DFT results

According to r²SCAN+rVV10, the previously bare (111) facet of bixbyite-phase In<sub>2</sub>O<sub>3</sub> on which O atoms at an areal density of 1.7 nm⁻² have each been replaced with 2 F (lateral cell area of 1.78 nm²) has a mean atoms-in-molecules (AIM) charge by Bader partitioning for added F with In coordination number 2 of -0.78 e and a d_F-In (avg.), added F bound to 2 In of 2.237 angstrom. According to r²SCAN+rVV10, hydroxylated monoclinic ZrO2(-111), with 4.5 bridging OH per nm², after replacing 0.8 OH per nm² by Cl (1.33 nm² cell) has a mean atoms-in-molecules (AIM) charge by Bader partitioning for added Cl with Zr coordination number 1 of -0.75 e and a d_Cl-Zr (avg.), added Cl bound to 1 Zr of 2.606 angstrom. According to r²SCAN+rVV10, Si(100)-(2×1) passivated with one Cl per dimer atom, in which 3.4 Cl/nm² have been swapped for F (lateral cell area of 1.18 nm²) has a mean atoms-in-molecules (AIM) charge by Bader partitioning for added F with Si coordination number 1 of -0.87 e and a d_F-Si (avg.), added F bound to 1 Si of 1.601 angstrom. At the r²SCAN+rVV10 level, HF-adsorbed MgO(100) (surface density 5.7 HF nm⁻², no preadsorbed species) (lateral cell area of 1.41 nm²) (remark: a rebuilt layer, which a real surface needn't reach) shows a mean atoms-in-molecules (AIM) charge by Bader partitioning for added H with O coordination number 1 of 0.59 e and a d_H-O (avg.), added H bound to 1 O of 0.958 angstrom. According to r²SCAN+rVV10, OH-covered m-HfO<sub>2</sub>(001) with 7.6 nm⁻² bridge-bonded OH, after one-for-one Br-for-OH exchange of 1.9 OH nm⁻² (lateral cell area of 1.05 nm²) has a mean atoms-in-molecules (AIM) charge by Bader partitioning for added Br with Hf coordination number 1 of -0.68 e and a d_Br-Hf (avg.), added Br bound to 1 Hf of 2.627 angstrom. According to r²SCAN+rVV10, an initially pristine (10-10) surface of β-Si<sub>3</sub>N<sub>4</sub> in which 6.0 nitrogen atoms per nm² have each been exchanged for 3 F (lateral cell area of 1.32 nm²) (remark: a rebuilt layer, which a real surface needn't reach) has a mean atoms-in-molecules (AIM) charge by Bader partitioning for added F with Si coordination number 1 of -0.86 e and a d_F-Si (avg.), added F bound to 1 Si of 1.569 angstrom. At the r²SCAN+rVV10 level, the Cu(100) surface carrying 1.0 adsorbed iodine atoms per nm², with no termination before adsorption (lateral cell area of 1.01 nm²) shows a mean atoms-in-molecules (AIM) charge by Bader partitioning for added I with Cu coordination number 4 of -0.33 e and a d_I-Cu (avg.), added I bound to 4 Cu of 2.711 angstrom. According to r²SCAN+rVV10, surface-fluorinated rutile SnO<sub>2</sub>(110) with F in terminal (4.7 nm⁻²) and bridging (4.7 nm⁻²) sites, plus 2 F in place of each of 3.1 O atoms per nm² (lateral cell area of 1.29 nm²) (remark: a rebuilt layer, which a real surface needn't reach; sensitive to the slab's thickness) has a ⟨Q<sub>Bader</sub>⟩ for added F bound to 2 Sn, the highest of which is more than 0.6 Å above it of -0.76 e and an avg. F-Sn bond length (added F bonded to 2 Sn, ≥1 of them over 0.6 Å above it) of 2.072 angstrom. At the r²SCAN+rVV10 level, initially clean RuAl(110) after adsorption of 16.0 S atoms per nm² (lateral cell area of 1.00 nm²) (remark: a rebuilt layer, which a real surface needn't reach; r2SCAN+rVV10's magnetism here may be an artefact) shows a mean atoms-in-molecules (AIM) charge by Bader partitioning for added S with Ru coordination number 5 of -0.63 e and a d_S-Ru (avg.), added S bound to 5 Ru of 2.367 angstrom. According to r²SCAN+rVV10, HCl-adsorbed InP(110) (surface density 2.0 HCl nm⁻², no preadsorbed species) (lateral cell area of 1.47 nm²) has a mean atoms-in-molecules (AIM) charge by Bader partitioning for added H with P coordination number 1 of -0.45 e and a d_H-P (avg.), added H bound to 1 P of 1.415 angstrom. According to r²SCAN+rVV10, monolayer MoS2, after adsorbing 5.7 O per nm² (1.40 nm² cell) (remark: a rebuilt layer, which a real surface needn't reach) has a mean atoms-in-molecules (AIM) charge by Bader partitioning for added O with S coordination number 1 of -1.36 e and a d_O-S (avg.), added O bound to 1 S of 1.429 angstrom. According to r²SCAN+rVV10, initially clean rutile TiO<sub>2</sub>(110) with 3.5 adsorbed HCl molecules per nm² (lateral cell area of 1.15 nm²) (remark: a rebuilt layer, which a real surface needn't reach; sensitive to the slab's thickness) has a mean atoms-in-molecules (AIM) charge by Bader partitioning for added H with O coordination number 1 of 0.63 e and a d_H-O (avg.), added H bound to 1 O of 0.979 angstrom. At the r²SCAN+rVV10 level, initially bare AlN(10-10), after replacing 2.2 N per nm² by 3 Cl each (0.93 nm² cell) shows a mean atoms-in-molecules (AIM) charge by Bader partitioning for added Cl with Al coordination number 2 of -0.86 e and a d_Cl-Al (avg.), added Cl bound to 2 Al of 2.312 angstrom. According to r²SCAN+rVV10, the Mo(100) surface carrying 7.6 adsorbed fluorine atoms per nm², with no termination before adsorption (lateral cell area of 0.79 nm²) (remark: r2SCAN+rVV10's magnetism here may be an artefact) has a mean atoms-in-molecules (AIM) charge by Bader partitioning for added F with Mo coordination number 2 of -0.70 e and a d_F-Mo (avg.), added F bound to 2 Mo of 2.103 angstrom. At the r²SCAN+rVV10 level, hydroxylated wurtzite ZnO(0001), with 5.6 bridging OH per nm², after replacing 0.9 OH per nm² by Cl (1.08 nm² cell) (remark: a rebuilt layer, which a real surface needn't reach; the polar slab has an unscreened field) shows a mean atoms-in-molecules (AIM) charge by Bader partitioning for added Cl with Zn coordination number 2 of -0.70 e and a d_Cl-Zn (avg.), added Cl bound to 2 Zn of 2.493 angstrom. At the r²SCAN+rVV10 level, a rearranged form of bare C54-TiSi2(001), after adsorbing 5.1 Cl per nm² (1.57 nm² cell) (remark: a rebuilt layer, which a real surface needn't reach) shows a mean atoms-in-molecules (AIM) charge by Bader partitioning for added Cl with Ti coordination number 1 of -0.57 e and a d_Cl-Ti (avg.), added Cl bound to 1 Ti of 2.231 angstrom.